Simulation summary

LAK on r²SCAN geometries predicts that an O atom (bonded to 2 Ga and 1 Zn at 1.81 to 2.09 Å) in amorphous ternary oxide containing gallium and zinc in a mole ratio of 2 to 1 (pristine structure from quench run 3) (remark: such values missed their lab check; a learned potential made the glass) has a ¹⁷O quadrupole coupling C_Q (eQV_zz/h) of 5.43 MHz.
G0W0@ωB97X-D3(BJ)//ωB97X-D3(BJ) predicts that gaseous Rh(acac)2 (name: bis(acetylacetonato)rhodium) (remark: not checked against measurements) has a binding energy of the occupied level numbered 7 from the HOMO, degenerate sets counted once of 9.7 eV, a binding energy of the occupied level numbered 8 from the HOMO, degenerate sets counted once of 9.7 eV, a binding energy of the occupied level numbered 9 from the HOMO, degenerate sets counted once of 10.6 eV, a binding energy of the occupied level numbered 10 from the HOMO, degenerate sets counted once of 10.8 eV, a binding energy of the occupied level numbered 11 from the HOMO, degenerate sets counted once of 11.6 eV and a binding energy of the occupied level numbered 12 from the HOMO, degenerate sets counted once of 11.9 eV.